Q: What does r2SCAN+rVV10 give for Au 2-atom cluster supported on TiN(111) with a complete NH layer occupying the next layer of N sites (energetically best mounded or standing shape) (remark: an idealized termination)?
A: The minimum intra-cluster Au-Au bond length is 2.49 Å, the shortest bond length to surface N is 2.12 Å, the net Bader charge of the cluster is -0.23 e, the Σm_Hirshfeld over the cluster atoms (spin only) is 0.0 μ_B and the cluster adhesion energy referenced to the unrelaxed gas-phase cluster in its supported shape (positive means bound) is 1.59 eV.